Computed values

When CsKPdI4 (Pmmm) is calculated with WC, the conduction-band effective mass is 0.79 mₑ.

We ran HSE06 on GeSi₅ (Imm2) (uniaxial strain ε = +1% along [001]) and found that its calculated minimum direct energy gap is 1.701 eV.

When TiMoCSi (Pmm2) is calculated with r2SCAN, the mean atomic volume is 13.3 Å^3/atom.

We ran CAM-B3LYP on Cd3HgZn2Se6 (P1) and found that its calculated electronic band gap is 3.74 eV.

When BP (diamond-like, F-43m) is measured, the density is 2.966 g/cm³. When BP (P6₃/mmc) is calculated with r2SCAN, the mass per unit volume is 3.361 g cm⁻³, the average distance from each atom to its closest neighbor is 2.177 Å, the a-axis length is 3.063 Å, the unit-cell edge length c is 5.083 Å and the shortest interatomic distance involving B is 2.177 Å.

When SrPt2In2 (I4/mmm) is calculated with LDA, the mean atomic volume is 22.1 Å^3/atom.

When the scandium nickel carbide ScNiC₂ (P4/nmm) is calculated with r2SCAN, the mass per unit volume is 5.217 g cm⁻³, the average distance from each atom to its closest neighbor is 1.751 Å, the a-axis length is 3.346 Å, the unit-cell edge length c is 7.258 Å and the avg. NN distance at the Ni site (4 neighbors) is 2.055 Å.

We ran SCAN on SrCu₂GeP (I4mm) and found that its DOS within ~0.2 eV of E_F is 0.233 states/eV per atom.